With HSE06 hybrid DFT, we obtain for rhombohedral YAl4N5 (R3m) a computed electronic band gap of 3.49 eV.